{"compound": "Na2NbSbO6", "space_group": "R3", "method": "HSE", "calculated least direct gap [eV]": 4.52, "calculated band gap with spin-orbit coupling [eV]": 4.49}
{"compound": "Zn3Ta6N4", "space_group": "R-3m", "method": "r²SCAN", "net magnetic moment [μB per atom]": 0.00}
{"compound": "Sr4Ir6O19", "space_group": "I23", "system": "neutral v_O", "method": "r²SCAN", "change of the net moment by a vacancy [μB]": 2.91}
{"compound": "CaCeHfPN5", "space_group": "Fmmm", "method": "r²SCAN", "volume [Å³ per atom]": 11.9}